Computed values

When Tl<sub>3</sub>RuO<sub>7</sub> (space group Pbam, No. 55) is calculated with r²SCAN, the formation energy is -0.89 eV per atom. When Am4Pd3Cu (space group Pmm2) is calculated with r²SCAN, the formation energy is -0.53 eV per atom. When TlGaSiO4 (space group P63) is calculated with r²SCAN, the formation energy is -2.24 eV per atom. We ran r²SCAN on Zr<sub>4</sub>V<sub>2</sub>Zn<sub>3</sub>C<sub>3</sub> (space group C2/c, No. 15) and found that its formation energy is -0.57 eV per atom. When ZrNi<sub>4</sub>Ru (space group F-43m, No. 216) is calculated with r²SCAN, the formation energy is -0.24 eV per atom. When orthorhombic LiTl2AuTe2 (space group Ibam) is calculated with r²SCAN+rVV10, the formation energy is -0.42 eV per atom. When FrPH<sub>4</sub> (space group Cmcm, No. 63) is calculated with r²SCAN, the formation energy is -0.21 eV per atom. When CsScP<sub>2</sub>Se<sub>3</sub>S<sub>4</sub> (space group C2, No. 5) is calculated with r²SCAN+rVV10, the formation energy is -0.92 eV per atom.